First-principles data

With r2SCAN meta-GGA, we obtain for Ge7Nb3N12 (P63/mcm) a net moment of 0.0 μB per atom.
Calculations on GaHoBa2Se5 (P-1) with HSE06 hybrid DFT (remark: 4f moments left out) yield a net moment of 0.0 μB per atom.
Calculations on NbRuO4 (Pbcn) with r2SCAN meta-GGA yield a net moment of 0.0 μB per atom.
Calculations on Li4MgPd4Al (Cmmm) with r2SCAN meta-GGA yield a net moment of 0.0 μB per atom.
Calculations on ScSbF8 (C2/m) with r2SCAN meta-GGA yield a net moment of 0.0 μB per atom.
Calculations on Fe2Ba2GeO7 (P2_12_12_1) with r2SCAN+U yield a net moment of 0.0 μB per atom.
Calculations on ZnCuNaTe2 (P3m1) with HSE06 hybrid DFT yield a net moment of 0.0 μB per atom.
With r2SCAN+rVV10, we obtain for In32P31I (P-43m) a net moment of 0.0 μB per atom.
Calculations on 6H-TcBaO3 with r2SCAN meta-GGA yield a net moment of 0.0 μB per atom.
Calculations on Th5Cs2Sb6 (R-3m) with r2SCAN+rVV10 yield a net moment of 0.0 μB per atom.
Calculations on CrPdP (P-62m) with DFT (PBEsol) yield a net moment of 1.0 μB per atom.
With r2SCAN meta-GGA, we obtain for Sc2BaO4 (C2/c) a net moment of 0.0 μB per atom.
With r2SCAN+rVV10, we obtain for ScYSe3 (Fddd) a net moment of 0.0 μB per atom.
Calculations on ordered Hf0.5Zr0.5N (I4_1/amd) with r2SCAN meta-GGA yield a net moment of 0.0 μB per atom.
Calculations on VNa2CsS4 (I-42m) with r2SCAN meta-GGA yield a net moment of 0.0 μB per atom.
Calculations on NaCu3Mn4O12 (Im-3) with r2SCAN meta-GGA yield a net moment of 0.5 μB per atom.
With r2SCAN+rVV10, we obtain for La3BiO4S2 (P3m1) a net moment of 0.0 μB per atom.
With r2SCAN meta-GGA, we obtain for PdIr5RhMn5V (I4mm) a net moment of 0.0 μB per atom.
With r2SCAN meta-GGA, we obtain for FeAg2O4 (Fd-3m) a net moment of 0.0 μB per atom.
With r2SCAN+rVV10, we obtain for SnGa2ZnN4 (Pc) a net moment of 0.0 μB per atom.
Calculations on Cs3H8S3Se2Br (Cm) with HSE06 hybrid DFT yield a net moment of 0.0 μB per atom.
Calculations on PtTe (R-3m) with r2SCAN+D4 yield a net moment of 0.0 μB per atom.
With r2SCAN meta-GGA, we obtain for HgAgPd4Y (Cmmm) a net moment of 0.0 μB per atom.
With r2SCAN meta-GGA, we obtain for NiRb2Se2 (Immm) a net moment of 0.0 μB per atom.
With r2SCAN meta-GGA, we obtain for ScGdO2 (R-3m) a net moment of 0.0 μB per atom.
Calculations on ordered Zr0.75Ti0.25C (Pm-3m) with r2SCAN meta-GGA yield a net moment of 0.0 μB per atom.
With r2SCAN+U, we obtain for AgMo2O7 (P21) a net moment of 0.0 μB per atom.
Calculations on MoTiMgO6 (P312) with r2SCAN meta-GGA yield a net moment of 0.0 μB per atom.
Calculations on Mn2SiN3 (Cmc2_1) with r2SCAN meta-GGA yield a net moment of 0.0 μB per atom.
Calculations on WSn3S5 (Pc) with HSE06+D3 yield a net moment of 0.0 μB per atom.
Calculations on CuBTe (Fm-3) with r2SCAN+rVV10 yield a net moment of 0.0 μB per atom.
Calculations on NiAcC2 (Cc) with r2SCAN meta-GGA yield a net moment of 0.0 μB per atom.